DFT results

DD-r2SCANH run on anti-Ruddlesden–Popper Ca4As2O (I4/mmm), +0.75% biaxial strain in the (100) plane finished: calculated VBM–CBM gap = 2.24 eV
HISS run on NaAc2FeSe6 (Fm-3m) finished: calculated VBM–CBM gap = 0.00 eV
HSE06 run on Ba3Sc2Bi4 (C2/m), -0.75% biaxial strain parallel to (100) finished: calculated VBM–CBM gap = 0.79 eV
HISS+SOC run on Cu2HgSiSeS2Te (Cm) finished: calculated VBM–CBM gap = 1.50 eV
r²SCAN run on BeHgGe2P4 (Ama2) (remark: doubtful: the gap is so narrow that the bands may be crossed or inverted) finished: calculated VBM–CBM gap = 0.11 eV
SCAN run on LiTaO2 (P3m1), P3m1 ordering, 25% unlike pairs finished: calculated VBM–CBM gap = 0.00 eV
revPBE0 run on Cs2Cu2ZrTe4 (P1) finished: calculated VBM–CBM gap = 1.62 eV
LAK run on Mg4Pd3Cu (R-3m) finished: calculated VBM–CBM gap = 0.00 eV
r²SCAN run on C15 HfW2 (Fd-3m) finished: calculated VBM–CBM gap = 0.00 eV
HSE06 run on Ag6CdGa (P4/mmm), keeping the Ag6ZnGa lattice finished: calculated VBM–CBM gap = 0.00 eV
r²SCAN run on Mg2V3O8 (C2/m), +3% biaxial strain parallel to (001) finished: calculated VBM–CBM gap = 0.55 eV
r²SCAN run on HfZrTaSe6 (Cm), on the lattice of HfZrTaS6 finished: calculated VBM–CBM gap = 0.00 eV